First-principles data

Compound, Case, Method, Remark, Result
surface reaction CH2OH(ads) → HCHO(ads) + H(ads) on ScSi(010) with mixed Sc/Si termination (c < a < b), -, harmonic transition-state theory on RPBE//rev-vdW-DF2, -, "200 °C forward rate constant, log10(k/s⁻¹) 6.0; 300 °C forward rate constant, log10(k/s⁻¹) 7.1; 400 °C forward rate constant, log10(k/s⁻¹) 7.9; log10 kb (s⁻¹ per site, unit coverages) at 300 °C -0.2"
reaction Ru(Cp)* → Ru* + (Cp)* on Ru(10-11), -, harmonic transition-state theory on rev-vdW-DF2, "this method missed its lab check on barriers; the saddle has no imaginary mode on a rigid slab; the barrier may be too low, as DFT didn't follow the whole path; DFT didn't follow the whole path", "200 °C forward rate constant, log10(k/s⁻¹) 4.6; 300 °C forward rate constant, log10(k/s⁻¹) 5.9; 400 °C forward rate constant, log10(k/s⁻¹) 6.8; log10 kb (s⁻¹ per site, unit coverages) at 300 °C 4.3"
"surface reaction MoO(OH)Br2_ads → MoOBr2_ads + OH_ads on tetragonal MoSi2(112), Si termination", -, harmonic transition-state theory on r²SCAN+rVV10//rev-vdW-DF2, the same calculation in rev-vdW-DF2 missed its lab check on barriers; the surface itself rearranges, "200 °C forward rate constant, log10(k/s⁻¹) 11.6; 300 °C forward rate constant, log10(k/s⁻¹) 11.8; 400 °C forward rate constant, log10(k/s⁻¹) 12.0; log10 kb (s⁻¹ per site, unit coverages) at 300 °C 4.1"
formation of SiH3* and HF* from SiH4* and F* on the Si-terminated (011) facet of IrSi (unit cell with b < a < c), -, harmonic transition-state theory on r²SCAN+rVV10//rev-vdW-DF2, the same calculation in rev-vdW-DF2 missed its lab check on barriers, "log10(kf/s⁻¹) at 200 °C, per site at unit coverages -6.1; log10(kf/s⁻¹) at 300 °C, per site at unit coverages -3.0; log10(kf/s⁻¹) at 400 °C, per site at unit coverages -0.8; log10 kb (s⁻¹ per site, unit coverages) at 300 °C -1.7"
dissociation of adsorbed MoCl4 into adsorbed MoCl3 and Cl on Cl-precovered Mo(110) (5.3 Cl atoms per nm²), 1.12 nm² surface supercell, harmonic transition-state theory on rev-vdW-DF2, "this method missed its lab check on clean surfaces' barriers; the layer rearranges into a higher form than its reference, and a lower one may exist; it may split as it lands; may be too fast, as any rise to the separated fragments isn't counted; further bonds break past the saddle", "200 °C forward rate constant, log10(k/s⁻¹) 6.2; 300 °C forward rate constant, log10(k/s⁻¹) 7.4; 400 °C forward rate constant, log10(k/s⁻¹) 8.2"
Ir–O bond scission of IrO* to Ir* + O* over Ir(111), -, harmonic transition-state theory on rev-vdW-DF2, this method missed its lab check on barriers; a much lower path may exist, "200 °C forward rate constant, log10(k/s⁻¹) -5.9; 300 °C forward rate constant, log10(k/s⁻¹) -2.7; 400 °C forward rate constant, log10(k/s⁻¹) -0.4; log10 kb (s⁻¹ per site, unit coverages) at 300 °C 6.7"
decomposition of adsorbed SiH3N(C(CH3)(NCH(CH3)2))(CH(CH3)2) to adsorbed SiH2N(C(CH3)(NCH(CH3)2))(CH(CH3)2) and an adsorbed hydrogen atom on the Ni/Si-terminated (111) surface of NiSi, -, harmonic transition-state theory on rev-vdW-DF2, this method missed its lab check on barriers, "200 °C forward rate constant, log10(k/s⁻¹) 10.8; 300 °C forward rate constant, log10(k/s⁻¹) 11.1; 400 °C forward rate constant, log10(k/s⁻¹) 11.3; log10 kb (s⁻¹ per site, unit coverages) at 300 °C -1.7; log10 of the reactive sticking coefficient at 300 °C 0.0"
the reaction Si(CH3)(CHCH2)* → SiCHCH2* + CH3* on Al-terminated θ-CuAl2(001), -, harmonic transition-state theory on r²SCAN+rVV10//rev-vdW-DF2, the same calculation in rev-vdW-DF2 missed its lab check on barriers, "200 °C forward rate constant, log10(k/s⁻¹) 0.2; 300 °C forward rate constant, log10(k/s⁻¹) 2.4; 400 °C forward rate constant, log10(k/s⁻¹) 3.9; log10 kb (s⁻¹ per site, unit coverages) at 300 °C 6.3"